* SrIr₄In₆ (I4̄2m, #121): DFT-PBEsol electronic DOS in a window of about ±0.4 eV centered on the Fermi energy 0.662 states/eV per atom
* HfPt6Ga (P4/mmm), neutral Pt vacancy (next to 4 Ga and 8 Pt), 32-atom cell: DFT (r2SCAN) electronic DOS in a window of about ±0.4 eV centered on the Fermi energy 0.433 states/eV per atom
* Fe₆PdNi₅ (Cmmm, #65), neutral Fe-site vacancy (next to 4 Fe, 6 Ni and 2 Pd), 36 atoms/cell: GAM electronic DOS in a window of about ±0.4 eV centered on the Fermi energy 0.801 states/eV per atom, spin polarization ratio near the Fermi energy -66.11 %, max. atomic spin moment ms 3.022 μ_B
* MoFe4Rh (F-43m): DFT (r2SCAN) (remark: doubtful) electronic DOS in a window of about ±0.4 eV centered on the Fermi energy 0.895 states/eV per atom, spin polarization ratio near the Fermi energy -38.03 %, max. atomic spin moment ms 2.605 μ_B
* CaIn2SnTe4 (P2/m), neutral Te interstitial, 32-atom cell: DFT-PBEsol electronic DOS in a window of about ±0.4 eV centered on the Fermi energy 0.374 states/eV per atom
* Ti₃MoCo₂ (P4/mmm, #123): DFT (r2SCAN) electronic DOS in a window of about ±0.4 eV centered on the Fermi energy 0.876 states/eV per atom
* anti-NiAs-type niobium mononitride, Pt-on-Nb substitution, 1 in every 18 substituted: DFT-PBEsol electronic DOS in a window of about ±0.4 eV centered on the Fermi energy 0.258 states/eV per atom
* Sn₃Sb₄ (C2/m, #12), Bi-on-Sn substitution (site 1 of 3), 1 in every 18 substituted: DFT-PBEsol electronic DOS in a window of about ±0.4 eV centered on the Fermi energy 0.432 states/eV per atom
* ordered GaAs₀.₄Sb₀.₆ (Cm, #8), neutral Ga-site vacancy (site 2 of 5), 30 atoms/cell: DFT (r2SCAN) electronic DOS in a window of about ±0.4 eV centered on the Fermi energy 0.276 states/eV per atom
* Ba₄AgZn₃ (Pmm2, #25): DFT-PBEsol (remark: doubtful: it relaxed to a cell whose proportions differ from the given one's by over 8%) electronic DOS in a window of about ±0.4 eV centered on the Fermi energy 0.924 states/eV per atom
* cobalt distannide (I4/mcm, #140), Na-on-Co substitution, 1 in every 8 substituted: revTPSS electronic DOS in a window of about ±0.4 eV centered on the Fermi energy 0.575 states/eV per atom
* ordered In₀.₈₇₅Al₀.₁₂₅ (Fm3̄m, #225), neutral In-site vacancy (next to 2 Al and 10 In), 32 atoms/cell: r2SCAN+SOC (remark: doubtful) electronic DOS in a window of about ±0.4 eV centered on the Fermi energy 0.520 states/eV per atom